| Compound | Symmetry | Theory | Remark | Formation energy [eV per atom] |
|---|---|---|---|---|
| K2TaNbO6 | C2, monoclinic | r2SCAN+rVV10 | doubtful: it includes the strain energy of another functional's geometry | -2.74 |
| PtNi3Cu2Al4 | P3m1 | PW91 | doubtful: it includes the strain energy of another functional's geometry | -0.45 |
| ReSSe | P-6m2, hexagonal | GGA-PBEsol | doubtful: it includes the strain energy of another functional's geometry | -0.23 |
| Sc3AlO6 | R3, rhombohedral | LDA | - | -3.75 |
| LiNiGa | P-62m, hexagonal | PET-OMat-S (machine-learned potential) | - | -0.27 |
| Y2Sc2GaN5 | Cm, monoclinic | GGA-PBEsol | - | -1.52 |
| Zr3Ti3MoN7 | Cm, monoclinic | GGA-PBE | - | -1.48 |
| AlGa3N4 | Pm-3m, cubic | WC | doubtful: it includes the strain energy of another functional's geometry | -0.44 |
| HfVSe4 | Pc, monoclinic | GGA-PBEsol | - | -0.83 |
| Ge3SSeTe | P3m1, trigonal | PET-OMat-S (machine-learned potential) | - | -0.16 |
| BaSrZrNbO6 | F-43m, cubic | SCAN | doubtful: it includes the strain energy of another functional's geometry | -3.40 |
| SbVC2 | P63mc | PET-MAD-S 1.6 (machine-learned potential) | - | 0.70 |
| BaCaZr2O6 | Fm-3m, cubic | GGA-PBEsol | - | -3.31 |
| LiCaSnNbO6 | F-43m, cubic | GGA-PBEsol | - | -2.37 |
| CoCu | P6_3/mmc, hexagonal | rSCAN | doubtful: it includes the strain energy of another functional's geometry | 0.11 |
| fluoroperovskite cesium calcium fluoride | - | r²SCAN | - | -3.74 |
| WMoN2I2 | P-6m2 | PBE+D3(BJ) | - | 0.42 |
| Pb2TiSnO6 | P4mm, tetragonal | GGA-PBEsol | - | -1.94 |
| Zn7HgS8 | P3m1, trigonal | GGA-PBE | - | -0.71 |
| RuCuAl4 | P4/mmm | GGA-PBE | doubtful: it includes the strain energy of another functional's geometry | -0.27 |
| Ag2CuSn | P3m1 | GGA-PBE | - | 0.15 |
| Nb4S3Se4Te | P3m1 | r²SCAN | doubtful: it includes the strain energy of another functional's geometry | -0.99 |
| MoP | P-6m2 | r²SCAN | - | -0.71 |
| Hf2ZrTi2N5 | I4/mmm, tetragonal | GGA-PBE | - | -1.72 |